gaseous [GaCl2(NEt2)]2
functional: PBE0-D3(BJ)
Ga-Cl bond length (central atom to ligand): 2.147 Å
Ga-N bond length (central atom to ligand): 1.994 Å
IAO net atomic charge on the central gallium atom: 0.79 e
Bader partial charge on the Ga centre: 1.66 e
through-space distance between the two central atoms: 2.820 Å

Ir deposition reaction IrH(PF₃)₄ (g) + 1/2 HCOOH (g) → Ir (s) + 4 PF₃ (g) + 1/2 HCHO (g) + 1/2 H₂O (g)
functional: ωB97M-V with measured sublimation enthalpies
remark: this method missed its lab check
reaction enthalpy at 298 K: 2.52 eV

amorphous InGaZnO4 (cooled at 3 K/ps), Zn atom (bonded to 4 O; 2.91 Å from the defect) at an O vacancy holding one H (charge +1; as H on metal; the missing O was bonded to 1 Ga and 3 Zn; nearest metals Ga at 1.8 Å, Zn at 1.9 Å, Zn at 2.9 Å, Zn at 3.1 Å and Ga at 3.3 Å)
functional: r2SCAN meta-GGA
remark: such values missed their lab check; a learned potential made the glass; includes a lasting rearrangement of the glass; the sign means little, as η is near 1
⁶⁷Zn NMR quadrupolar coupling parameter C_Q: -23.4 MHz
quadrupole asymmetry parameter η: 0.93

gas-phase reaction ZnCl(OiPr) → Zn(OiPr) + Cl
functional: r2SCAN-D4//PBE0-D3(BJ)
DH_298 (bond dissociation enthalpy): 433.5 kJ mol⁻¹

NH₂/NH-terminated amorphous Si₃N₄ (4.3 NH₂/nm², 4.3 NH/nm²), TiI4 adsorbed, A = 1.16 nm² per cell
functional: transition-state theory on optB88-vdW//r2SCAN+rVV10
remark: not checked against measurements; one patch of a glass that a learned potential made; the slab has a lower form
Arrhenius desorption activation energy of the intact molecule at 250 °C: 1.22 eV
base-10 logarithm of the rate constant for desorption of the intact molecule in s⁻¹ at 150 °C: 3.4
base-10 logarithm of the rate constant for desorption of the intact molecule in s⁻¹ at 250 °C: 6.2
base-10 logarithm of the rate constant for desorption of the intact molecule in s⁻¹ at 350 °C: 8.0
base-10 logarithm of the rate constant for desorption of the intact molecule in s⁻¹ at 450 °C: 9.3

HfZrO4 [Pc], Ta on Hf's site, an ordered alloy, in its lowest form at each charge
functional: DD-r2SCAN
remark: the supercell may bias an open shell's anisotropy; not checked against measurements
minimum principal component of the elastic dipole tensor for q = 0 (positive = expansive): -2.9 eV
second-largest principal component of the elastic dipole tensor for charge state 0 (positive if the defect expands the lattice): -2.1 eV
largest principal value of the elastic dipole tensor in charge state 0 (positive for lattice expansion): -0.9 eV

SiCl₄ + HI → SiCl₃I + HCl protolysis transition state in the gas phase, reaction path with spin multiplicity 1
functional: ωB97X-D3(BJ)
absolute frequency of the imaginary mode: 434 cm⁻¹
Hirshfeld charge of the first reactant fragment: 0.02 e

SiI₃(a) → SiI₂(a) + I(a) on the Mo(110) facet
functional: harmonic transition-state theory on RPBE//rev-vdW-DF2
remark: a reactant or product has no intact minimum; further bonds break past the saddle
log10 kf(200 °C) in s⁻¹: 12.1
log10 kf(300 °C) in s⁻¹: 12.2
log10 kf(400 °C) in s⁻¹: 12.2